Calculated properties

formula, symmetry, system, functional, remark, result
trigonal Ba3SrNb2O9, "P-3m1, no. 164", -, HSE, -, formation enthalpy -3.0 eV atom⁻¹
monoclinic InGaSe2Te, "Cm, no. 8", -, rVV10, without LO-TO splitting, highest Γ-point phonon frequency 268 cm⁻¹
monoclinic LaYO3, "P21/m, no. 11", -, GGA-PBEsol, -, formation enthalpy -3.6 eV atom⁻¹
cubic Ti3GaN4, "Pm-3m, no. 221", -, r²SCAN, -, density 5.806 g cm⁻³; ⟨dNN⟩ 2.127 angstrom; unit-cell edge length a 4.255 angstrom; average bond length from Ga to its 6 closest atoms 2.127 angstrom; average bond length from Ti to its 6 closest atoms 2.127 angstrom
tetragonal Be2CdHgSe4, "I-4, no. 82", -, HSE, -, calculated band gap 2.2 eV
cubic RuCuP, "F-43m, no. 216", using the RuPdP cell parameters, SCAN, -, N(E) within ~0.2 eV of EF 0.505 states/eV per atom; mean Fermi speed 6.150 10⁵ m/s
tetragonal Ni5SiAs, "P4/mmm, no. 123", -, SevenNet-l3i5 (machine-learned potential), without LO-TO splitting, highest Γ-point phonon frequency 292 cm⁻¹
hexagonal Ti3C2P, "P63/mmc, no. 194", -, N12, -, cell volume per atom 11 Å^3/atom
Sr2ZnCd3Al2Si2, C2, -, DFT-LDA, doubtful: it includes the strain energy of another functional's geometry, formation enthalpy -0.3 eV atom⁻¹
RuNiCu, I4mm, -, r²SCAN, -, resistivity–mean free path product in the basal plane 5.459 10⁻¹⁶ Ω m²; ρ × λ parallel to the c axis 8.833 10⁻¹⁶ Ω m²
SnPb3F4Br4, Cm, -0.8% uniaxial strain along [010], rVV10, -, lowest ω_opt(Γ) (< 0 if imaginary) 31.13 cm⁻¹
tetragonal BaMgO2, "P4/nmm, no. 129", at 4 GPa, MACE-MPA-0 (machine-learned potential), -, cell volume per atom 15 Å^3/atom
hexagonal CaCdPH, "P63mc, no. 186", -, PBEsol+D3(BJ)-ATM, -, Debye temperature from elastic wave velocities 390.6 K
tetragonal YVSe4, "I41/amd, no. 141", -, r²SCAN, -, density 4.538 g cm⁻³; ⟨dNN⟩ 2.370 angstrom; unit-cell edge length a 9.384 angstrom; cell parameter along the c axis 7.575 angstrom; d_avg (Se site to first-shell neighbours) 2.254 angstrom
tetragonal ScNb2Mn3, "P4/mmm, no. 123", -, GGA-PBEsol, -, N(E) within ~0.2 eV of EF 0.911 states/eV per atom; spin polarization around the Fermi energy -47.41 %; polycrystalline shear modulus in the Voigt-Reuss-Hill approximation 69.21 GPa; aggregate Young's modulus Y (VRH) 183.5 GPa; elastic stiffness c11 337.1 GPa; elastic stiffness c12 112.5 GPa
rhombohedral BaB2GeO6, "R-3, no. 148", -, MACE-MPA-0 (machine-learned potential), -, lowest ω_opt(Γ) (< 0 if imaginary) 98.41 cm⁻¹
orthorhombic SrCaMg4Si2Sn2, "Amm2, no. 38", -, PET-MAD-S 1.6 (machine-learned potential), without LO-TO splitting, highest Γ-point phonon frequency 318 cm⁻¹
rhombohedral GeSb3, "R-3m, no. 166", -, HISS, -, cell volume per atom 29 Å^3/atom
orthorhombic Zn5S2Te3, "Imm2, no. 44", -, PET-MAD-S 1.6 (machine-learned potential), -, formation enthalpy -0.7 eV atom⁻¹
tetragonal TaIrGa5, "P4/mmm, no. 123", -, PET-OMat-S (machine-learned potential), without LO-TO splitting, highest Γ-point phonon frequency 238 cm⁻¹
orthorhombic CsAg2I3, "Immm, no. 71", -, SevenNet-0+D3(BJ) (machine-learned potential), -, polycrystalline shear modulus in the Voigt-Reuss-Hill approximation 6.00 GPa; aggregate Young's modulus Y (VRH) 16.43 GPa; Voigt-Reuss-Hill Poisson ratio ν_VRH 0.370; polycrystalline longitudinal elastic wave velocity vl 2.306 km s⁻¹; transverse sound velocity vt of the polycrystalline aggregate 1.047 km s⁻¹; Debye temperature from elastic wave velocities 105.5 K
rhombohedral Hf2PtNiGe2, "R3m, no. 160", -, r²SCAN, -, formation enthalpy -0.9 eV atom⁻¹
tetragonal CaPd2Au4, "I4/mmm, no. 139", -, r²SCAN, -, density 13.33 g cm⁻³; ⟨dNN⟩ 2.781 angstrom; unit-cell edge length a 6.933 angstrom; cell parameter along the c axis 5.396 angstrom; average nearest-neighbor distance at the 20-coordinate Ca site 3.411 angstrom
orthorhombic TiWCoCu, "Pmmm, no. 47", -, OFR2, -, cell volume per atom 13 Å^3/atom
rhombohedral K3Ag3AsP, "R3m, no. 160", -, PET-MAD-S 1.6 (machine-learned potential), -, formation enthalpy -0.4 eV atom⁻¹
rhombohedral Mg2NiAg3, "R-3m, no. 166", -, GGA-PBEsol, -, cell volume per atom 17 Å^3/atom
tetragonal Sr2FeO2F2, "I4/mmm, no. 139", "-3.6% [110] uniaxial strain, lateral dimensions fixed", PET-OMat-S (machine-learned potential), -, lowest ω_opt(Γ) (< 0 if imaginary) 114.7 cm⁻¹
trigonal Mg2Pd3Sb, "P-3m1, no. 164", -, PBEsol+SOC, -, formation enthalpy -0.6 eV atom⁻¹
orthorhombic Ti2NbAl3, "Cmmm, no. 65", -, AM05, -, formation enthalpy -0.4 eV atom⁻¹
tetragonal NbPt6Ga, "P4/mmm, no. 123", -, MACE-MPA-0 (machine-learned potential), -, elastic stiffness c44 88.44 GPa; Voigt-Reuss-Hill Poisson ratio ν_VRH 0.345; polycrystalline longitudinal elastic wave velocity vl 4.391 km s⁻¹; transverse sound velocity vt of the polycrystalline aggregate 2.138 km s⁻¹; Debye temperature from elastic wave velocities 285.8 K
monoclinic Sn4Se5S3, "Cm, no. 8", -, HSE, -, CBM effective mass 0.35 m0
Na2YSbTe4, P2/m, -, r²SCAN, -, calculated band gap 1.2 eV